We ran r²SCAN on Nb5W3 (space group R-3m) and found that its E_f is -0.03 eV/atom.
We ran r²SCAN on rhombohedral Sr2AgO2Cl (space group R-3m) and found that its E_f is -2.29 eV/atom.